According to r2SCAN+rVV10 with HSE06 band edges, Nb at the Mo position (NbMo) in Mo2ZrO8 in C2/m has a zero-phonon transition energy for electron capture by the q = 0 defect of 3.15 eV, a lattice reorganization energy λ (e⁻ capture, initial q = 0) of 1.15 eV, a mean energy of the phonons coupled to electron capture by a center of charge 0 of 76 meV, a Huang–Rhys factor (lower bound) for electron capture in the 0 charge state of 15.1, a classical electron capture barrier for charge state 0 of 0.87 eV and a peak photon energy emitted if electron capture by the 0 charge state is radiative of 2.00 eV.
At the r2SCAN level, Ba4Sc3O10 in I4/mmm shows an E_f of -3.03 eV atom⁻¹.
At the r2SCAN with HSE06 band edges level, an O monovacancy (VO) in perovskite TmLaO3 (4c lattice site at (0.45, 0.25, 0.62) in reduced coordinates) (remark: further charges may be stable) shows an E_ZPL (hole capture, initial charge +1) of 3.24 eV, a Franck-Condon shift dFC for capture of a hole by a center of charge +1 of 0.92 eV, a ⟨ħω⟩ (h⁺ capture, initial q = +1) of 45 meV, a lower-bound estimate of the Huang–Rhys parameter S for hole trapping in charge state +1 of 20.6, a classical barrier for nonradiative hole capture in charge state +1 of 1.46 eV and a free-to-bound emission peak (radiative hole capture, initial q = +1) of 2.32 eV.
According to r2SCAN+rVV10, the (11-20) surface of Zn2TeSe in P3m1 (ending in Zn2TeSe over Zn2TeSe, from the bulk band edges) has an ionization potential of 5.24 eV.
At the r2SCAN+rVV10 with HSE06 band edges level, Co at the vanadium position (Co_V) in α-V2O5 (remark: further charges may be stable) shows an acceptor ionization energy (0/−1) of 2.08 eV and a (0/−1) charge transition level below the CBM of 1.18 eV.
According to HSE06, Al at the Si position (AlSi) in CdAg2SiTe4 in I-42m has an acceptor ionization energy (0/−1) of 0.04 eV and a (0/−1) charge transition level below the CBM of 1.07 eV.
According to r2SCAN+rVV10, the (010) surface plane of Nb3Bi5O15 in Pnc2 (outermost layer O, subsurface a half-occupied layer of O and O) has an azimuthally averaged tensile surface stress of 0.5 N/m.
At the r2SCAN level, the (010) surface plane of GaCuTeS in Cc (outermost layer Ga, subsurface TeS) shows an azimuthally averaged tensile surface stress of 0.5 N/m.
According to r2SCAN+rVV10 with HSE06 band edges, antisite Te on the Cd sublattice (TeCd) in ordered Hg0.25Cd0.75Te in P-4m2 (Wyckoff position 2f (0.5, 0.5, 0.25), growth conditions most favorable for the defect) (remark: further charges may be stable) has a defect formation energy ΔHD,q (q = +2, EF = EV) of 0.65 eV, a defect formation energy ΔHD,q (q = +1, EF = EV) of 0.85 eV, a defect formation energy ΔHD,q (q = 0, EF = EV) of 1.17 eV, a defect formation energy ΔHD,q (q = -1, EF = EV) of 2.21 eV and a defect formation energy ΔHD,q (q = -2, EF = EV) of 3.11 eV.
At the DD-RSH-CAM level, interstitial Au in β-Si3N4 in P63/m shows a (+2/+1) charge transition level above the VBM of 0.10 eV, a (+2/+1) charge transition level below the CBM of 6.82 eV, a (+1/0) charge transition level above the VBM of 4.16 eV, a donor ionization energy (+1/0) of 2.75 eV, an acceptor ionization energy (0/−1) of 4.41 eV and a (0/−1) charge transition level below the CBM of 2.51 eV.
At the r2SCAN+rVV10 level, a neutral In monovacancy (VIn) in InTeO3Cl in P21/c (In-rich chemical potentials) shows an unrelaxed formation energy E_f of 10.06 eV and a change in total magnetic moment of 1 μ_B.
According to r2SCAN+rVV10, the (011) surface plane of C7H6CuMo2N4O7 in P-1 (outermost layer O (out of OH2), subsurface 2 H (out of OH2) and N) has a μ_loc (topmost Cu atoms) of 0.60 μ_B.
At the r2SCAN level, a neutral Pt monovacancy (VPt) in PtTi3 in Pm-3n (Pt-rich chemical potentials) shows an unrelaxed formation energy E_f of 5.85 eV.
At the r2SCAN level, a neutral Mo monovacancy (VMo) in MoSnO4 in I41md (Mo-rich chemical potentials) shows an unrelaxed formation energy E_f of 8.07 eV and a change in total magnetic moment of -6 μ_B.
At the r2SCAN+rVV10 with HSE06 band edges level, Ti at the Al position (TiAl) in wurtzite AlSb shows a (+1/0) charge transition level above the VBM of 0.32 eV, a donor ionization energy (+1/0) of 1.32 eV, an acceptor ionization energy (0/−1) of 0.94 eV and a (0/−1) charge transition level below the CBM of 0.70 eV.
At the r2SCAN with HSE06 band edges level, F at the S position (FS) in NbKS2 in P63/mmc (defect formation energy minimized over growth conditions) shows a defect formation energy ΔHD,q (q = +1, EF = EV) of 2.02 eV, a defect formation energy ΔHD,q (q = 0, EF = EV) of 2.45 eV, a defect formation energy ΔHD,q (q = -1, EF = EV) of 3.36 eV, a defect formation energy ΔHD,q (q = -2, EF = EV) of 4.70 eV and a defect formation energy ΔHD,q (q = -3, EF = EV) of 6.52 eV.
According to r2SCAN, the (100) surface plane of PtNbSi in Pnma (outermost layer Nb, subsurface Pt) has an azimuthally averaged tensile surface stress of -1.2 N/m.
At the r2SCAN level, a neutral Rh monovacancy (VRh) in RhNi9Ti2 in P4/mmm (Rh-rich chemical potentials) shows a formation enthalpy of 0.90 eV.
At the r2SCAN+rVV10 level, the (20-1) surface plane of Ge2SbTe4 in C2/m (outermost layer Te, subsurface Ge) shows an outward displacement of the outermost Te atoms relative to the slab centre of 0.03 angstrom.
According to HSE06, C on Al's site next to Zn on Al's site in alpha-Al2O3 in R-3c has an acceptor ionization energy (0/−1) of 5.19 eV, a (0/−1) charge transition level below the CBM of 2.92 eV, a (−1/−2) charge transition level above the VBM of 5.43 eV and a (−1/−2) charge transition level below the CBM of 2.67 eV.
According to r2SCAN with HSE06 band edges, an Al self-interstitial (Al_i) in Al2Ca3As4 in C2/c has a photoluminescence linewidth at 300 K for recombination of a valence-band hole with the defect in charge state +1 of 0.31 eV.
At the HSE06 level, Si on Hf's site in HfZrO4 in Pc (an ordered alloy) (remark: some electrons of Si_Hf(-2) may be the host's own) shows a (−1/−2) charge transition level above the VBM of 4.96 eV and a (−1/−2) charge transition level below the CBM of 0.62 eV.
According to HSE06, the (001) surface of Pd3(AsO4)2 in P-1 (ending in O over PdO, from the bulk band edges) has an ionization potential of 6.68 eV.
According to r2SCAN, a neutral Zn monovacancy (VZn) in chalcopyrite-type SnZnP2 (Zn-rich chemical potentials) has a formation enthalpy of 3.29 eV.
According to HSE06, Si hopping between interstitial positions in zincblende GaAs (net charge 0) has an Em (3D) of 0.75 eV.
At the r2SCAN level, a random alloy of Lu0.25Gd0.75TaO4 in P2/c shows a volume per atom of 12.4 Å^3/atom.
According to r2SCAN, the (01-12) surface plane of Bi6O8S in R-3 (outermost layer BiO, subsurface O) has an azimuthally averaged tensile surface stress of 0.3 N/m.
According to r2SCAN+rVV10, La4Ir2Ag in R-3m has an E_f of -0.54 eV atom⁻¹.
At the r2SCAN+rVV10 with HSE06 band edges level, a substitutional O dopant (OP) in fibrous red P in P-1 (2i site at (0.04, 0.1, 0.35)) shows an E_ZPL (hole capture, initial charge -1) of 1.50 eV, a Franck-Condon shift dFC for capture of a hole by a center of charge -1 of 0.11 eV, a ⟨ħω⟩ (h⁺ capture, initial q = -1) of 32 meV, a classical barrier for nonradiative hole capture in charge state -1 of 4.22 eV, a free-to-bound emission peak (radiative hole capture, initial q = -1) of 1.39 eV and a photoluminescence linewidth at 300 K for recombination of a valence-band hole with the defect in charge state -1 of 0.19 eV.
According to r2SCAN+U, the (100) surface of BaPr2NiO5 in Immm (ending in BaPr2NiO5 over BaPr2NiO5) (remark: 4f moments left out) has a μ_loc (topmost Ni atoms) of 1.61 μ_B.
At the r2SCAN level, Zn2Ge2AsP3 in C2 shows a computed bandgap energy of 1.34 eV.
At the HSE06 level, the complex formed by a Si monovacancy and P at the Si position (VSi–PSi) in zircon-type ZrSiO4 (remark: P_Si–v_Si can rearrange into a lower defect; v_Si can rearrange into a lower defect) shows a pair binding energy (positive = bound) for (P_Si-V_Si) (q = -3) formed from P_Si (q = +1) + V_Si (q = -4) of 1.07 eV.